Computed values

Compound, Space group, Method, Bulk modulus [GPa]
Mo2Ru5SiB2, "P4/mbm, no. 127", r2SCAN, 317